Calculated properties

Crystal & Symmetry & Theory & Result \\
\hline
rhombohedral Zn₁₆Y₂Si & R3m & r²SCAN & bare conduction-electron plasma energy Ep 4.25 eV; smallest principal value of unscreened ħω_p 3.98 eV; position of the lowest plasmon resonance 12.99 eV; solar absorptivity of the opaque material 35 %; luminous transmittance of a 10 nm thick film 11 %; hyperbolic bandwidth 0.00 eV \\
monoclinic Ge₃Se₄ & C2/m & r²SCAN & 400–700 nm absorption cross section per volume of a sphere in water in the small-particle limit 8.6 μm²/μm³; 700–1350 nm absorption cross section per volume of a sphere in water in the small-particle limit 7.4 μm²/μm³ \\